Simulation summary

crystal  system  method  remark  indium-115 quadrupolar coupling C_Q [MHz]  ηQ
InGaZnO₄ in the amorphous state  In atom (bonded to 5 O at 2.05 to 2.32 Å), defect-free quenched configuration #4  r2SCAN  such values missed their lab check, which had only other elements; a learned potential made the glass  387  0.58